First-principles data

InTiCl3 (space group #62) by r2SCAN+rVV10 → cell volume per atom 24.8 Å3/atom